Formula & Symmetry & Theory & Remark & Result \\
\hline
PaRhSn & P-62m & DFT-r2SCAN & the magnetic order is undecided & largest atomic moment 0.78 μB; magnetisation 0.18 T; size of the spin polarisation at Fermi level 75 %; lead of parallel spins over the best other order 2 meV per magnetic atom \\
orthorhombic Ni$_5$HfO$_4$(BO$_3$)$_2$ & Pnma & r2SCAN+U & - & largest atomic moment 1.70 μB; magnetisation 0.00 T; lead of parallel spins over the best other order -16 meV per magnetic atom \\
tetragonal ScRu$_4$Ga$_4$ & I4/mmm & DFT-r2SCAN & the magnetic order is undecided & largest atomic moment 0.50 μB; magnetisation 0.17 T; size of the spin polarisation at Fermi level 44 %; lead of parallel spins over the best other order 1 meV per magnetic atom \\
rhombohedral CrTiO$_3$ & R3c & DFT-r2SCAN & - & largest atomic moment 2.20 μB; magnetisation 0.47 T; size of the spin polarisation at Fermi level 100 %; lead of parallel spins over the best other order 67.4 meV per magnetic atom \\
rhombohedral MoSi$_{12}$As$_6$ & R$\bar{3}$ & DFT-r2SCAN & - & largest atomic moment 3.10 μB; magnetisation 0.00 T; size of the spin polarisation at Fermi level 0.00 %; lead of parallel spins over the best other order -41 meV per magnetic atom \\
tetragonal Cu$_2$O$_3$ & I$\bar{4}$m2 & DFT-r2SCAN & the magnetic order is undecided & largest atomic moment 0.34 μB; magnetisation 0.00 T; lead of parallel spins over the best other order -3 meV per magnetic atom \\
tetragonal LaNi$_4$Pd$_8$ & I4/mmm & DFT-r2SCAN & - & largest atomic moment 0.97 μB; magnetisation 0.28 T; size of the spin polarisation at Fermi level 65 %; lead of parallel spins over the best other order 36 meV per magnetic atom \\
orthorhombic MnAlBO$_4$ & Pnma & r2SCAN+U & - & largest atomic moment 4.21 μB; magnetisation 0.00 T; lead of parallel spins over the best other order -12 meV per magnetic atom \\
orthorhombic Ta$_{16}$B$_{15}$ & Imm2 & DFT-r2SCAN & the magnetic order is undecided & largest atomic moment 0.07 μB; magnetisation 0.02 T; size of the spin polarisation at Fermi level 1 % \\
monoclinic Zn$_2$NiSeO$_6$ & C2/c & r2SCAN+U & the magnetic order is undecided & largest atomic moment 1.68 μB; magnetisation 0.22 T; lead of parallel spins over the best other order 0.0 meV per magnetic atom \\
LiCu2O3 & C2/m & DFT-r2SCAN & - & largest atomic moment 0.65 μB; magnetisation 0.00 T; size of the spin polarisation at Fermi level 89 % \\
Cu2ZnNiO4 & P2/c & r2SCAN+U & - & largest atomic moment 1.64 μB; magnetisation 0.00 T; lead of parallel spins over the best other order -74 meV per magnetic atom \\
FeAlGe & I4mm & DFT-r2SCAN & - & largest atomic moment 1.56 μB; magnetisation 0.00 T; size of the spin polarisation at Fermi level 0.00 %; lead of parallel spins over the best other order -16 meV per magnetic atom \\
cubic Cu$_6$ThO$_8$ & Fm$\bar{3}$m & r2SCAN+U & - & largest atomic moment 0.62 μB; magnetisation 0.00 T; lead of parallel spins over the best other order -54 meV per magnetic atom \\
monoclinic Fe$_5$Ga$_{10}$Ge & P2/m & DFT-r2SCAN & - & largest atomic moment 3.00 μB; magnetisation 0.00 T; lead of parallel spins over the best other order -20.1 meV per magnetic atom \\
NiAs-type TiSe & - & r2SCAN+D4 & - & largest atomic moment 0.97 μB; magnetisation 0.00 T; size of the spin polarisation at Fermi level 0.00 %; lead of parallel spins over the best other order -46 meV per magnetic atom \\